formula; space group; case; method; remark; result
high-temperature La2WO6; -; Cl_O center, 2a (0, 0.45, 0.54); r²SCAN with HSE06 band edges; further charges may be stable; "no. of unpaired e⁻ (charge +1) 0.00; no. of unpaired e⁻ (charge 0) 1"
CaBe2Ge2-type SrPd2Sb2; -; dilute limit of Mg doping; DFT-r2SCAN; it replaces Sb; "ΔH_sol at saturation 0.03 eV; solute-induced volume change -6.4 Å³ per solute atom"
(21-34)-oriented rhombohedral ordered Sr0.5Ca0.5Te surface; R-3m; terminated by SrCaTe2 over SrCaTe2, from the bulk band edges; r²SCAN+rVV10; -; valence band maximum below the vacuum level 4.7 eV
BaP4Te2; Pnma; interstitial H; r²SCAN+rVV10 with HSE06 band edges; further charges may be stable; "no-phonon line energy for hole trapping by the defect in charge state -1 0.94 eV; E_rel (h⁺ capture at q = -1) 0.31 eV; PL band maximum ħω_max for radiative capture of a VBM hole in charge state -1 0.63 eV; full width at half maximum of the emission band at 300 K for hole capture at charge -1 0.35 eV"
(001)-oriented monoclinic silicon pyrophosphate surface; -; terminated by O over P, from the bulk band edges; DFT-HSE06; -; EA 3.8 eV
tetragonal ordered Mg0.75Cd0.25Te; P-4m2; Te_i center; DFT-HSE06; further charges may be stable; "E(2+/0) - E_VBM 0.38 eV; E_CBM - E(2+/0) 2.40 eV"
Ca0.25Sr0.75Ta2O6; Pnma; random solid solution; DFT-r2SCAN; -; volume per atom 13 Å³/atom
tetragonal MgAs2; I4_122; Ge_As center; r²SCAN with HSE06 band edges; -; "E(+/0) - E_VBM 0.40 eV; E_CBM - E(+/0) 1.09 eV; E(0/-) - E_VBM 0.62 eV; E_CBM - E(0/-) 0.86 eV"